La₄SnPbO₁₀ (P2/m) by HSE06 hybrid DFT => mean interatomic distance between tin and its 6 nearest neighbouring atoms 2.124 Å, mean interatomic distance between lead and its 6 nearest neighbouring atoms 2.195 Å
Co₂Ni₂InSnSb₂ (Pmm2) by r2SCAN meta-GGA => mean interatomic distance between tin and its 6 nearest neighbouring atoms 2.572 Å